{"compound": "Ca-Ni-In compound CaNi4In", "space_group": "F-43m, no. 216", "method": "DFT-r2SCAN", "G-modulus [GPa]": 56, "E [GPa]": 147}